First-principles data

At the r2SCAN+rVV10 level, monoclinic C12H12O4 (#4) shows a me* at 19° from c of 2.1 m_0, an effective electron mass in the b direction of 11 m_0 and an effective electron mass at 19° to the a* axis of 11 m_0.
At the r2SCAN+U+rVV10 level, orthorhombic Br3InV (#62) shows an effective electron mass in the b direction of 0.28 m_0, an electron effective mass along the a axis of 0.50 m_0 and an electron effective mass me* along the c direction of 21 m_0.
At the r2SCAN+rVV10 level, Rb2KGaAs2 (Ibam) shows an electron effective mass along the a axis of 0.14 m_0, an electron effective mass me* along the c direction of 0.17 m_0 and an effective electron mass in the b direction of 0.18 m_0.
According to r2SCAN+U, Tl2Mn(SeO4)2·6H2O (P21/c) has a conduction-band effective mass at 2° from [101] of 0.91 m_0, a conduction-band effective mass at 21° from [10−1] of 0.99 m_0 and an effective electron mass in the b direction of 2.6 m_0.
According to DFT (r2SCAN), Sr2YCu2GaO7 (Ima2) has an electron effective mass me* along the c direction of 0.70 m_0, an effective electron mass in the b direction of 0.70 m_0 and an electron effective mass along the a axis of 44 m_0.
At the r2SCAN+rVV10 level, monoclinic ScTe3Y (#11) shows an effective electron mass in the b direction of 0.44 m_0, an electron effective mass along the a axis of 0.69 m_0 and an electron effective mass perpendicular to the ab plane of 5.7 m_0.
According to DFT (r2SCAN), rhombohedral I6O18Rb2Zr (#148) has a conduction-band effective mass parallel to the ab plane of 2.7 m_0 and an electron effective mass me* along the c direction of 2.5 m_0.
At the r2SCAN+U level, monoclinic F6MoTl (#12) shows an electron effective mass along the a axis of 12 m_0, an effective electron mass in the b direction of 13 m_0 and an electron effective mass perpendicular to the ab plane of 29 m_0.
At the DFT (r2SCAN) level, triclinic BaCuO4 (#2) shows an electron m* at 38° relative to the a axis of 3.2 m_0 and a me* at 41° from c of 4.2 m_0.
At the r2SCAN+rVV10 level, orthorhombic AuCs3F2 (#26) shows an electron effective mass along the a axis of 0.24 m_0, an electron effective mass me* along the c direction of 0.92 m_0 and an effective electron mass in the b direction of 18 m_0.
At the r2SCAN+rVV10 level, La7TcCl12 (R-3) shows a conduction-band effective mass parallel to the ab plane of 9.2 m_0 and an electron effective mass me* along the c direction of 0.30 m_0.
According to r2SCAN+rVV10, triclinic CsRbSnTe3 (#2) has a conduction-band effective mass at 6° from [101] of 0.81 m_0, a conduction-band effective mass at 12° from [11−1] of 1.3 m_0 and a conduction-band effective mass at 15° from [1−10] of 3.1 m_0.
According to r2SCAN+rVV10, rhombohedral Ba3CeS6Ti (#167) has a conduction-band effective mass parallel to the ab plane of 3.4 m_0 and an electron effective mass me* along the c direction of 2.6 m_0.
According to r2SCAN+rVV10, orthorhombic CeTe3TlZn (#63) has an electron effective mass along the a axis of 7.1 m_0, an electron effective mass me* along the c direction of 19 m_0 and an effective electron mass in the b direction of 23 m_0.
According to r2SCAN+rVV10, monoclinic AgGaSeTe (#9) has an electron effective mass me* at 7° from the (001) normal of 0.089 m_0, an effective electron mass in the b direction of 0.11 m_0 and an electron m* at 7° relative to the a axis of 0.11 m_0.
According to DFT (r2SCAN), monoclinic AuErO3 (#11) has an effective electron mass in the b direction of 0.89 m_0, a me* at 19° from c of 0.92 m_0 and an effective electron mass at 19° to the a* axis of 2.2 m_0.
At the DFT (r2SCAN) level, tetragonal AgAlCd2O4 (#121) shows a conduction-band effective mass parallel to the ab plane of 0.25 m_0 and an electron effective mass me* along the c direction of 0.23 m_0.
According to DFT (r2SCAN), orthorhombic GaMnS4Sc (#62) has an electron effective mass along the a axis of 0.59 m_0, an effective electron mass in the b direction of 0.88 m_0 and an electron effective mass me* along the c direction of 4.6 m_0.
At the r2SCAN+U+rVV10 level, Ti6CBr12 (P-1) shows an electron m* at 6° relative to the a axis of 17 m_0.
At the r2SCAN+rVV10 level, rhombohedral Bi2Po2S (#166) shows a conduction-band effective mass parallel to the ab plane of 0.058 m_0 and an electron effective mass me* along the c direction of 0.067 m_0.
At the DFT (r2SCAN) level, rhombohedral LuO2Rb (#166) shows a conduction-band effective mass parallel to the ab plane of 0.52 m_0 and an electron effective mass me* along the c direction of 0.66 m_0.
According to r2SCAN+rVV10, C5H13N3O3 (P-1) has an electron m* at 14° relative to the a axis of 16 m_0 and a conduction-band effective mass at 21° from [01−1] of 24 m_0.
At the r2SCAN+rVV10 level, monoclinic BaPb5S6 (#12) shows a me* at 14° from c of 0.20 m_0, an effective electron mass in the b direction of 0.26 m_0 and an effective electron mass at 14° to the a* axis of 0.34 m_0.
At the DFT (r2SCAN) level, orthorhombic Ga2GeO5 (#58) shows an electron effective mass me* along the c direction of 0.31 m_0, an effective electron mass in the b direction of 0.33 m_0 and an electron effective mass along the a axis of 0.33 m_0.
At the r2SCAN+U level, Sr4Bi4Mn2Nb4O23 (C2/m) shows a conduction-band effective mass at 10° from [10−1] of 0.34 m_0 and a conduction-band effective mass at 10° from [101] of 0.37 m_0.
According to DFT (r2SCAN), LaTmS3 (P21/m) has an effective electron mass in the b direction of 0.38 m_0, a me* at 5° from c of 0.56 m_0 and an effective electron mass at 5° to the a* axis of 0.61 m_0.
According to DFT (r2SCAN), trigonal AgF6GeRb (#149) has a conduction-band effective mass parallel to the ab plane of 0.61 m_0 and an electron effective mass me* along the c direction of 0.76 m_0.
At the DFT (r2SCAN) level, orthorhombic CuF5Fr (#71) shows an electron effective mass along the a axis of 0.28 m_0, an electron effective mass me* along the c direction of 17 m_0 and an effective electron mass in the b direction of 25 m_0.
According to DFT (r2SCAN), monoclinic AlH2O10P3 (#14) has a me* at 13° from c of 0.50 m_0, an effective electron mass in the b direction of 0.54 m_0 and an effective electron mass at 13° to the a* axis of 0.55 m_0.
According to DFT (r2SCAN), tetragonal GaO4V (#82) has a conduction-band effective mass parallel to the ab plane of 2.5 m_0 and an electron effective mass me* along the c direction of 1.9 m_0.
According to r2SCAN+rVV10, C12H14Cl2N2O8 (P-1) has a conduction-band effective mass at 6° from [011] of 0.98 m_0 and a conduction-band effective mass at 23° to the b direction of 2.5 m_0.
At the r2SCAN+rVV10 level, C11H12N2S (P-1) shows a conduction-band effective mass at 20° from [01−1] of 2.7 m_0, a me* at 22° from the (010) plane normal of 12 m_0 and an electron m* at 6° relative to the a axis of 16 m_0.